## Mo2S3Se [P-3m1], neutral Mo vacancy (next to 6 S), 36-atom cell
rSCAN results
remark: doubtful: the moment doesn't fit the electron count, so bands are partly filled on this k-mesh
net spin magnetic moment per cell: 0.970 Bohr magnetons
largest local spin magnetic moment μ_spin: 0.123 Bohr magnetons

## aluminum selenide [R3, #146], substitutional Sb impurity at the Se site (site 2 of 4), substitution level 1/24
r2SCAN results
net spin magnetic moment per cell: 0.999 Bohr magnetons
largest local spin magnetic moment μ_spin: 0.075 Bohr magnetons

## beta-manganese pyrovanadate [C2/m, #12], neutral O-site vacancy (3-fold site), 33-atom supercell
SCAN results
net spin magnetic moment per cell: 32 Bohr magnetons
largest local spin magnetic moment μ_spin: 4.387 Bohr magnetons

## monoclinic KO3Cl [P21/m], neutral K vacancy, 40-atom cell
PBE+rVV10L results
net spin magnetic moment per cell: 1 Bohr magnetons
largest local spin magnetic moment μ_spin: 0.059 Bohr magnetons

## α-quartz silica, substitutional B impurity at the Si site, substitution level 1/9
PBEsol results
net spin magnetic moment per cell: 1 Bohr magnetons
largest local spin magnetic moment μ_spin: 0.162 Bohr magnetons

## ordered Mg0.25Cd0.25Zn0.5O [Cm, #8], substitutional Fe impurity at the Zn site (site 2 of 2), substitution level 1/8
PBE results
remark: doubtful: the moment doesn't fit the electron count, so bands are partly filled on this k-mesh
net spin magnetic moment per cell: 4.473 Bohr magnetons
largest local spin magnetic moment μ_spin: 3.710 Bohr magnetons

## geikielite (magnesium titanate) [R-3, #148], neutral Ti-site vacancy, 40-atom supercell
r2SCAN results
net spin magnetic moment per cell: 4 Bohr magnetons
largest local spin magnetic moment μ_spin: 0.636 Bohr magnetons

## LiCuIn2Se4 [I-4], neutral Cu-on-In antisite (site 2 of 2), 32-atom cell
r²SCAN+D3(BJ)-ATM results
remark: doubtful: the moment doesn't fit the electron count, so bands are partly filled on this k-mesh
net spin magnetic moment per cell: 0.580 Bohr magnetons
largest local spin magnetic moment μ_spin: 0.101 Bohr magnetons

## LaAlO3 [Imma], Zn substituting for Al, 1 in 8
optB86b-vdW results
net spin magnetic moment per cell: 0.999 Bohr magnetons
largest local spin magnetic moment μ_spin: 0.112 Bohr magnetons

## orthorhombic CoTe2 [Pnnm], Zn substituting for Co, 1 in 8
PBE results
remark: doubtful
net spin magnetic moment per cell: 0.002 Bohr magnetons

## Ba2LaTaO6 [R-3, #148], substitutional N impurity at the O site, 8.33% N doping
RPBE results
net spin magnetic moment per cell: 1 Bohr magnetons
largest local spin magnetic moment μ_spin: 0.801 Bohr magnetons

## ordered W0.5Mo0.5SeTe [P-6m2, #187], neutral W-site vacancy, 24-atom supercell
PBE results
remark: doubtful: the moment doesn't fit the electron count, so bands are partly filled on this k-mesh
net spin magnetic moment per cell: 1.091 Bohr magnetons
largest local spin magnetic moment μ_spin: 0.294 Bohr magnetons

## LiV2O5 [Pnma, #62], substitutional Ti impurity at the vanadium site (8-fold site), substitution level 1/8
r2SCAN results
net spin magnetic moment per cell: 2.999 Bohr magnetons
largest local spin magnetic moment μ_spin: 0.941 Bohr magnetons

## phenacite-type germanium nitride, neutral N self-interstitial, 28-atom supercell
LDA results
net spin magnetic moment per cell: 1 Bohr magnetons
largest local spin magnetic moment μ_spin: 0.489 Bohr magnetons

## ordered Ba0.5Sr0.5HfO3 [Cmmm, #65], neutral O self-interstitial, 30-atom supercell
r²SCAN+D3(BJ)-ATM results
net spin magnetic moment per cell: 2 Bohr magnetons
largest local spin magnetic moment μ_spin: 1.189 Bohr magnetons

## Na2CO3 [C2/m], B substituting for C, 25% B
LDA results
remark: doubtful: the moment doesn't fit the electron count, so bands are partly filled on this k-mesh
net spin magnetic moment per cell: 0.896 Bohr magnetons
largest local spin magnetic moment μ_spin: 0.282 Bohr magnetons

## ordered Li3OCl0.5Br0.5 [P4/mmm, #123], substitutional Ni impurity at the Li site (site 2 of 3), substitution level 1/18
r²SCAN+rVV10 results
net spin magnetic moment per cell: 1 Bohr magnetons
largest local spin magnetic moment μ_spin: 0.780 Bohr magnetons

## Mo2S3Te [P3m1], neutral Mo vacancy (next to 3 S and 3 Te), 24-atom cell
r²SCAN+D3(BJ) results
remark: doubtful: the moment doesn't fit the electron count, so bands are partly filled on this k-mesh
net spin magnetic moment per cell: 0.751 Bohr magnetons
largest local spin magnetic moment μ_spin: 0.140 Bohr magnetons

## La2FeAlO6 [R-3, #148], substitutional Ni impurity at the Fe site, substitution level 1/4
PBEsol+U results
net spin magnetic moment per cell: 16 Bohr magnetons
largest local spin magnetic moment μ_spin: 3.720 Bohr magnetons

## ordered Hf0.5Ti0.5O2 [Cm, #8], substitutional Nb impurity at the Ti site (6-fold site), 25% Nb doping
r2SCAN results
net spin magnetic moment per cell: 1 Bohr magnetons
largest local spin magnetic moment μ_spin: 0.373 Bohr magnetons

## SrCa2F6 [I4/mmm, #139], substitutional In impurity at the Ca site, 10% In doping
LDA results
net spin magnetic moment per cell: 1 Bohr magnetons
largest local spin magnetic moment μ_spin: 0.502 Bohr magnetons

## Al5PSbAs3 [P1], neutral Al vacancy (next to 2 As and 2 Sb), 30-atom cell
PBE results
remark: doubtful
net spin magnetic moment per cell: 0.000 Bohr magnetons
largest local spin magnetic moment μ_spin: 0.000 Bohr magnetons

## pyrargyrite (silver thioantimonite), substitutional Si impurity at the Sb site, substitution level 1/4
LDA results
net spin magnetic moment per cell: 1 Bohr magnetons
largest local spin magnetic moment μ_spin: 0.498 Bohr magnetons

## ordered Cd0.5Mg0.5S [P3m1, #156], neutral Cd-site vacancy, 36-atom supercell
PBE results
net spin magnetic moment per cell: 1.988 Bohr magnetons
largest local spin magnetic moment μ_spin: 0.234 Bohr magnetons

## Cs4SnS4 [P-43m, #215], substitutional N impurity at the S site, substitution level 1/16
PBE results
net spin magnetic moment per cell: 1 Bohr magnetons
largest local spin magnetic moment μ_spin: 0.576 Bohr magnetons

## Sr2ZnN2 [I4/mmm, #139], substitutional Sc impurity at the Sr site, substitution level 1/10
PBEsol results
remark: doubtful
net spin magnetic moment per cell: 0.334 Bohr magnetons
largest local spin magnetic moment μ_spin: 0.022 Bohr magnetons

## Mg2ZnO3 [P2/m], Au substituting for Zn, 1 in 8
r2SCAN results
net spin magnetic moment per cell: 1 Bohr magnetons
largest local spin magnetic moment μ_spin: 0.447 Bohr magnetons

## Mg3SSeTe [P3m1], Sb substituting for Mg (next to 1 S and 3 Se), 1 in 12
PBEsol results
remark: doubtful: the moment doesn't fit the electron count, so bands are partly filled on this k-mesh
net spin magnetic moment per cell: 0.765 Bohr magnetons
largest local spin magnetic moment μ_spin: 0.193 Bohr magnetons

## lithium indium oxide [I41/amd, #141], substitutional Mn impurity at the Li site, substitution level 1/8
optB88-vdW results
remark: doubtful: the moment doesn't fit the electron count, so bands are partly filled on this k-mesh
net spin magnetic moment per cell: 4.982 Bohr magnetons
largest local spin magnetic moment μ_spin: 4.529 Bohr magnetons

## VBrCl [Cm, #8], substitutional Se impurity at the Br site, substitution level 1/12
vdW-DF2 results
net spin magnetic moment per cell: 0.991 Bohr magnetons
largest local spin magnetic moment μ_spin: 2.754 Bohr magnetons

## GaAl2N3 [Immm, #71], neutral N-site vacancy (site 2 of 2), 30-atom supercell
revPBE results
net spin magnetic moment per cell: 0.918 Bohr magnetons
largest local spin magnetic moment μ_spin: 0.170 Bohr magnetons

## antifluorite lithium selenide, substitutional As impurity at the Se site, substitution level 1/16
PW91 results
net spin magnetic moment per cell: 1 Bohr magnetons
largest local spin magnetic moment μ_spin: 0.212 Bohr magnetons